Formula; Case; Theory; Remark; Thermochemical threshold E_th(0 K) [eV]
loss of Cl⁻ from GeClI3 on gas-phase electron attachment to leave neutral GeI3; -; B2GP-PLYP-D3(BJ)//ωB97X-D3(BJ); not checked against measurements; -0.04
reaction WF3Cl(g) + e⁻ → WF3⁺(g) + Cl(g) + 2e⁻; -; B2GP-PLYP-D3(BJ)//ωB97X-D3(BJ); "not checked against measurements; a ground state's spin is unsure"; 12.32
reaction GaCl(NH2)(g) + e⁻ → Ga(NH2)⁺(g) + Cl(g) + 2e⁻; -; CCSD(T)//ωB97X-D3(BJ); not checked against measurements; 10.97
reaction ReO2Cl3(g) + e⁻ → ReO2Cl2⁺(g) + Cl(g) + 2e⁻; -; r2SCAN-D4//ωB97X-D3(BJ); not checked against measurements; 10.82
gas-phase dissociative electron attachment e⁻ + EtNH2 → CH3CHNH2⁻ + H; parent molecule: ethylamine; B2GP-PLYP-D3(BJ)//ωB97X-D3(BJ); not checked against measurements; 4.32
gas-phase ion-pair formation e⁻ + SnMe3(OSiMe3) → SnMe3⁺ + OSiMe3⁻ + e⁻; -; ωB97M-V//ωB97X-D3(BJ); not checked against measurements; 7.75
the gas-phase ion-pair formation e⁻ + HfO(OH) → Hf(OH)⁺ + O⁻ + e⁻; -; r2SCAN-D4//ωB97X-D3(BJ); not checked against measurements; 12.64
gas-phase ion-pair formation e⁻ + ZrCl3(Me-amd) → ZrCl3⁺ + Me-amd⁻ + e⁻; Me-amd: N,N'-dimethylacetamidinato; B2GP-PLYP-D3(BJ)//ωB97X-D3(BJ); not checked against measurements; 11.06